## Cu₂ZnSiTe₂S₂ in C2, no. 5
r2SCAN+rVV10 results
remark: with spin-orbit coupling
E_hull (compound itself excluded from the hull): 51 meV/atom

## AuScS₂ in P6₃/mmc, no. 194
r2SCAN+rVV10 results
remark: with spin-orbit coupling
E_hull (compound itself excluded from the hull): 51 meV/atom

## Tb₂Os₂Al in Immm, no. 71
r2SCAN results
E_hull (compound itself excluded from the hull): 15 meV/atom

## double perovskite bismuth nickel manganese oxide in P2₁/c, no. 14
r2SCAN results
remark: with spin-orbit coupling
E_hull (compound itself excluded from the hull): 41 meV/atom